Simulation summary

* surface-fluorinated monoclinic ZrO2(-111) (F coverage: 18.0 atoms/nm²), ligand transfer F* + SiCl4 → Cl* + SiFCl3, which hands Cl to a top Zr atom (originally bonded to 5 F and 3 O; already with 1 Cl in place of as many F), 1.33 nm² cell: r2SCAN+rVV10 (remark: the product has a lower form; the starting surface has a lower form; the surface is metastable, as it has a lower form) length of the Cl–Zr bond formed in the reaction, in the product geometry 2.39 Å
* β-ZrF4(100) with one added ZrF4 unit, ligand transfer F* + NbCl5 → Cl* + NbFCl4, which hands Cl to the added Zr atom (originally bonded to 6 F), 1.54 nm² cell: r2SCAN+rVV10 length of the Cl–Zr bond formed in the reaction, in the product geometry 2.35 Å